Simulation summary

According to r2SCAN, O4Pb2Pt (#55) has a G of 18 GPa and an elastic modulus of 48 GPa.
According to r2SCAN, RbS2Tb (#166) has a G of 29 GPa and an elastic modulus of 72 GPa.
At the r2SCAN level, zinc-blende Sn0.5Si0.5 shows a G of 42 GPa and an elastic modulus of 103 GPa.
At the r²SCAN+U level, Mo2O3 (R-3c) shows a G of 59 GPa and an elastic modulus of 161 GPa.
At the r2SCAN level, potassium tetrathiophosphate (K3PS4) (#62) shows a G of 11 GPa and an elastic modulus of 27 GPa.
At the r²SCAN+rVV10 level, Bi2Se4Si (#160) shows a G of 22 GPa and an elastic modulus of 55 GPa.
According to r²SCAN+rVV10, O8Pb2Ti3 (#12) has a G of 41 GPa and an elastic modulus of 107 GPa.
At the r²SCAN+U level, CrO7SbY2 (#74) shows a G of 112 GPa and an elastic modulus of 281 GPa.
At the r²SCAN+rVV10 level, AgInSe4Sn (#82) shows a G of 15 GPa and an elastic modulus of 40 GPa.
At the r2SCAN level, OScTi (#164) shows a G of 96 GPa and an elastic modulus of 236 GPa.
According to r2SCAN, Cu2HgSiS4 (I-42m) has a G of 30 GPa and an elastic modulus of 81 GPa.
According to r²SCAN+rVV10, Bi2OS2 (#12) has a G of 17 GPa and an elastic modulus of 44 GPa.